Computed values

| formula | space group | method | incompressibility [GPa] |
|---|---|---|---|
| BaCoGe | P4/nmm | PBEsol | 25 |